When ordered Ge0.2Si0.8 in R3m, No. 160 (+1.5% (0001) biaxial strain) is calculated with PBE, the electron effective mass is 0.27 m_e.

When elpasolite dipotassium sodium hexafluoroaluminate (-1% (111) biaxial strain) is calculated with PBEsol, the electron effective mass is 0.53 m_e.

When Ge3Si3N8 in P31c (+2% biaxial strain in the (0001) plane) is calculated with GLLB-SC, the electron effective mass is 0.36 m_e.

We ran GLLB-SC on Hf3ZrO8 in Amm2 and found that its electron effective mass is 1.20 m_e.

When Al2B3N4P in Cm, No. 8 is calculated with rev-vdW-DF2, the electron effective mass is 0.77 m_e.

We ran r2SCAN on Cd3SSe2 in Cm, No. 8 (uniaxially strained by -1.5% along [001]) and found that its electron effective mass is 0.12 m_e.

We ran PBEsol on ordered Ga0.5Al0.5N in P3m1, No. 156 (+2% (0001) biaxial strain) and found that its electron effective mass is 0.23 m_e.

When cubic perovskite cesium tin tribromide (uniaxially strained by +2% along [110], zero transverse strain) is calculated with GLLB-SC, the electron effective mass is 0.20 m_e.

When ZrTi3O8 in C222 (+2% uniaxial strain along [001], other dimensions held) is calculated with GFN1-xTB (tight binding) (remark: doubtful), the electron effective mass is 1.33 m_e.

When titanium orthosilicate in P2, No. 3 is calculated with PBEsol (remark: doubtful), the electron effective mass is 5.17 m_e.

We ran PBEsol on Pb6SSe3Te2 in Pm, No. 6 (uniaxially strained by -1.5% along [001]) (remark: doubtful: the gap is so narrow that the bands may be inverted) and found that its electron effective mass is 0.11 m_e.

When NaBa4Bi3O in I4/mcm, No. 140 is calculated with PBEsol, the electron effective mass is 0.43 m_e.

When ScF3 in Pnma (on the lattice of YF3) is calculated with PBE, the electron effective mass is 6.23 m_e.

When Ag2PbGeTe4 in Ama2, No. 40 (-1.6% (001) biaxial strain) is calculated with r2SCAN, the electron effective mass is 0.84 m_e.

We ran r²SCAN+rVV10 on PbSrHfSnO6 in Pmmm, No. 47 and found that its electron effective mass is 0.52 m_e.

When SrPbHf2O6 in Amm2, No. 38 is calculated with PBE, the electron effective mass is 0.74 m_e.